Np-Ga compound NpGa2 (Fd-3m) / r2SCAN / formation energy per atom: -0.43 eV atom⁻¹
YCuO3 (R-3c) / OFR2 (remark: doubtful: it includes the strain energy of another functional's geometry) / formation energy per atom: -2.13 eV atom⁻¹
Hf4TiSe8Te2 (P3m1) / r2SCAN+rVV10 / formation energy per atom: -1.37 eV atom⁻¹
Pb2AlGaSn2H2 (P3m1) / LDA (remark: doubtful: it includes the strain energy of another functional's geometry) / formation energy per atom: 0.14 eV atom⁻¹
hafnium niobium molybdenum sulfide HfNb2MoS8 (Imm2) / LDA (remark: doubtful: it includes the strain energy of another functional's geometry) / formation energy per atom: -1.28 eV atom⁻¹
Mn4Al4Si3Ge (I4mm), spins ferromagnetic / r2SCAN (remark: doubtful) / formation energy per atom: -0.26 eV atom⁻¹
Ca4Bi3SbO14 (C2/m) / rMS-RPBEl (remark: doubtful: it includes the strain energy of another functional's geometry) / formation energy per atom: -1.63 eV atom⁻¹
Mn-Pd-Co compound Mn5PdCo6 (Cmmm) / MACE-MPA-0 (machine-learned potential) / formation energy per atom: 0.02 eV atom⁻¹